Crystal & Space group & System & Functional & Remark & Result \\
\hline
Mg-doped wurtzite ZnS with Mg on 33.3% of cation sites & - & stress-free, one quasi-random Zn32Mg16S48 cell, lowest unconstrained path found for polarization reversal in 48 formula units & HSE06 on r²SCAN+rVV10 geometries & - & calculated band gap (at the transition state) 3.63 eV \\
a shorted capacitor of tetragonal (P4mm) KNbO3 (001) between Rh-ended RhAl(001) electrodes & - & 16 cation planes thick, ending in NbO2 below and KO above, CsCl-type RhAl strained to fit the film, abrupt single-domain model, polarized toward the top interface, reached by spontaneous reversal from the opposite polarity, planes counted from the interface that the polarization points away from & r²SCAN+rVV10 & not checked against measurements; the electrode is strained by up to 5.6% & DOS(E$_F$) of cation plane 13 0.018 per eV per cation; DOS(E$_F$) of cation plane 14 0.0016 per eV per cation; DOS(E$_F$) of cation plane 15 0.24 per eV per cation; DOS(E$_F$) of cation plane 16 0.072 per eV per cation \\
cubic Y$_2$O$_3$ & Ia-3 & V$_\text{O}$–Ca$_\text{Y}$, charge 0, spin 1/2, on the Y site with 6 O at a mean 2.28 Å, about C1 symmetry, nucleus: Y with 5 O at 2.17 to 2.31 Å, 3.71 Å from the atom with the most spin & HSE06 & the isotropic part lacks core polarization & isotropic hyperfine constant a of yttrium-89 -27.1 MHz; anisotropic ⁸⁹Y hyperfine parameter b (A∥ = a + 2b) -4.15 MHz \\
amorphous 3:1:1 indium-gallium-zinc oxide & - & In atom (bonded to 5 O; to 6 O without the defect; 3.96 Å from the defect) at interstitial H (charge -1; as a hydroxyl; nearest metals Ga at 2.6 Å, Ga at 2.7 Å, In at 2.7 Å, In at 2.8 Å and In at 3.2 Å) & LAK on r²SCAN geometries & such values missed their lab check, which had only other elements; a learned potential made the glass; metals trap two of the electrons, and in HSE06 such forms are almost never as stable as charge +1 & ¹¹⁵In quadrupolar coupling constant C_Q -334 MHz \\
an O vacancy near the interface of HfO2 on Ge(001) & - & 2.4 Å into the amorphous HfO2 from interface 1, the upper (001) face of Ge against HfO2, total charge +1, reaction: H in the O vacancy → the vacancy + H on a nearby anion & HSE06 & one path at one site in one model; the vacancy has moved by the end; not checked against measurements & energy difference between final and initial states, E$_f$ − E$_i$ -0.58 eV \\
single-layer MoSe$_2$ stacked on polar single-layer In$_2$S$_3$ with the α-In$_2$Se$_3$ structure & - & 2×2 on √3×√3 cells, rotated by 30°, the polar layer strained to fit, as the polar layer's dipole switches from away from MoSe2 to toward it & rev-vdW-DF2 & not checked against measurements; rough, as the gap is nearly or fully closed & electrostatic potential step change, top minus bottom vacuum 2.653 V \\
amorphous indium gallium oxide with an atomic In:Ga ratio of 1:1 & - & In atom (bonded to 5 O; 3.56 Å from the defect) at interstitial H (charge +1; as a hydroxyl; nearest metals In at 2.6 Å, In at 2.6 Å, In at 3.0 Å, In at 3.4 Å and In at 3.4 Å) & r2SCAN & such values missed their lab check, which had only other elements; a learned potential made the glass & ¹¹⁵In quadrupolar coupling constant C_Q 190 MHz; electric-field-gradient (EFG) asymmetry η 0.80 \\
fluorinated monoclinic HfO2(-111), with 18.3 F per nm² & - & Mo atom (bonded to 6 F) of intact adsorbed MoF6, coverage 0.76 per nm² & r²SCAN ΔSCF on r²SCAN+rVV10 geometries & not checked against measurements; the surface is metastable, as it has a lower form; a bond of the surface opens; less sure, as electrons probably drifted into a level that the hole pulls down; less sure for a transition metal in a compound & Mo 3d5/2 BE shift from Mo with 6 bonded F neighbors in MoF$_6$ vapor -1.16 eV; final-state relaxation contribution to the Mo 3d5/2 chemical shift from molybdenum bonded to 6 fluorine atoms in the free MoF$_6$ molecule -2.28 eV \\